We ran RPBE//r²SCAN+rVV10 on the etch step F2(g) → 2 F (near the surface, with no covalent bond to it), with none of the surface's bonds parted, where those two aren't free atoms, but lie 2.0 Å apart as the molecule's anion (the first reaction of F2 near the C-C back bond of (*C)3CH) on H-terminated diamond(111), one H per top-layer C atom (0.88 nm² surface cell) (remark: not checked against measurements; a state is metallic, and so sensitive to the k-mesh; the gas has taken charge in one state, which semilocal DFT tends to put too low) and found that its reaction energy ΔEr (product relative to isolated reactants) is -0.86 eV. We ran r²SCAN with half a core hole on an O atom (neighbours Ga at 1.86 Å (which has 4 O), In at 2.04 Å (5 O), In at 2.31 Å (5 O); 1.98 Å from the defect) at an O vacancy (charge +2; the missing O was bonded to 1 In and 2 Ga; nearest metals Ga at 2.2 Å, In at 2.2 Å, Ga at 2.8 Å, Zn at 3.0 Å and In at 3.1 Å) in In-Ga-Zn oxide (amorphous, 2:3:1 metal atomic ratio) (remark: such values missed their lab check; a learned potential made the glass) and found that its defect-induced shift of the same atom's O K-edge onset is -0.48 eV and its E_centroid(with defect) − E_centroid(without defect) for the same atom's O K-edge absorption is -0.21 eV. When an O atom (bonded to 4 Zn at 1.92 to 1.98 Å) in amorphous ternary oxide containing indium and zinc in a mole ratio of 1 to 5 (no defects, quench #6) is calculated with r2SCAN (remark: such values missed their lab check; a learned potential made the glass; the sign means little, as η is near 1), the ¹⁷O C_Q is -2.17 MHz and the EFG asymmetry parameter η is 0.95. When dissolved Cd in TaSi2 [P6222] (rich limits set by the pure elements or spontaneous vacancies, ignoring other compounds) is calculated with r2SCAN (remark: this method missed its lab check), the activation energy for Si-vacancy-mediated diffusion at equilibrium under Ta-rich conditions, referenced to the most stable site is 2.11 eV and the Q (V_Si mechanism, equilibrium, Si-rich, from the most stable site) is 2.80 eV. We ran ωB97M-V/SMD//B3LYP-D4 on NH3-assisted hydrolysis of the Ge-H bond in GeH2(GeH3)-H, a Ge cluster model, in water (extra explicit H2O: 3, etchant: 1 mol/L, pathway: direct, no adduct) (remark: this method missed its lab check) and found that its electronic energy of the entrance-channel complex relative to the separated-reactant asymptote is -23.9 kJ mol⁻¹, its electronic energy of the transition state relative to the separated reactants (Ge-O forms, Ge-H breaks and H transfer) is 109.8 kJ/mol and its ΔE_elec of the product complex vs. separated reactants is -0.1 kJ mol⁻¹. We ran HSE06 on Fe on Ga's site next to Ge on Ga's site in beta-Ga2O3 [C2/m] (charge +1, spin 5/2, on the Ga site with 4 O at a mean 1.84 Å and the Ga site with 6 O at a mean 2.00 Å, about C1 symmetry, nucleus: O with 3 Ga at 1.87 to 2.09 Å and 1 Fe at 2.05 Å, 2.05 Å from the atom with the most spin) and found that its principal component of A(¹⁷O) with the smallest absolute value is -6.96 MHz, its ¹⁷O A-tensor eigenvalue of intermediate magnitude is -7.25 MHz, its ¹⁷O A-tensor eigenvalue of largest magnitude is -15.7 MHz and its core-polarization contribution to the ¹⁷O isotropic hyperfine coupling constant is 2.32 MHz. We ran r²SCAN molecular dynamics on one impact of a neutral 25 eV O atom on rearranged form of amorphous Si3N4 with NH2 and NH (incident along the normal, on a line that passes 1.12 Å from N 4.2 Å below the top and 0.41 Å from Si 5.2 Å below the top, slab at 0 K, depths below the host's highest atom, negative above it) (remark: one trajectory, not a mean; a learned potential made the glass) and found that its depth of the impinging particle after 22.2 fs of simulation time is 2.89 angstrom, its depth of the impinging particle after 25.7 fs of simulation time is 3.52 angstrom, its depth of the impinging particle after 31.1 fs of simulation time is 4.28 angstrom, its depth of the impinging particle after 37 fs of simulation time is 4.39 angstrom, its depth of the impinging particle after 65.2 fs of simulation time is 4.81 angstrom and its depth of the impinging particle after 123.9 fs of simulation time is 4.61 angstrom. When CdSe [F-43m] (tensile loading in the [100] direction, uniaxial stress state) is calculated with r2SCAN, the transverse strain perpendicular to the loading direction and to [010] at 15% tensile strain is -5.7 %, the transverse strain perpendicular to the loading direction and to [010] at 17.5% tensile strain is -6.5 %, the transverse strain perpendicular to the loading direction and to [010] at 20% tensile strain is -7.3 %, the transverse strain perpendicular to the loading direction and to [010] at 22.5% tensile strain is -7.9 % and the transverse strain perpendicular to the loading direction and to [010] at 25% tensile strain is -8.6 %. When the reaction Al(N(CH3)2)3Cl* → Al(N(CH3)2)3* + Cl* on Al-terminated Ni2Al3(10-11) is calculated with optB88-vdW//rev-vdW-DF2 (remark: the same calculation in rev-vdW-DF2 missed its lab check), the activation energy (Ea) relative to the adsorbed reactant state is 0.87 eV. When dissociation of adsorbed cyclo[C(CH2CH3)CH(O)CHCHCH] into cyclo[C(CHCH3)CH(O)CHCHCH]* and H* on Rh(100) is calculated with rev-vdW-DF2 (remark: this method missed its lab check), the activation energy (Ea) relative to the adsorbed reactant state is 0.45 eV. When one H atom on free-standing monolayer 1H-MoS2 with O in place of one S of the upper face is calculated with RPBE-D3(0) on r²SCAN+rVV10 geometries (remark: barely checked against measurements), the energy released on binding the free atom at its most stable site is 1.14 eV, the energy relative to ½ H2, at its deepest site is 1.14 eV and the deepest-site energy referenced to an adatom on the defect-free sheet is -0.46 eV. When the sublimation 1/2 Zr2(hmds)2(NMe2)4Cl2(s) → ZrC10ClH30N3Si2(g) (molecular crystal, SG C2/c, 2 f.u./primitive cell) is calculated with PBE0-D4//rev-vdW-DF2 (remark: the same calculation in rev-vdW-DF2 missed its lab check on differences between like compounds), the E_sub (no ZPE or thermal corrections) is 97.6 kJ mol⁻¹ and the sublimation enthalpy at 298 K from the static energy with a −2RT correction is 92.6 kJ mol⁻¹.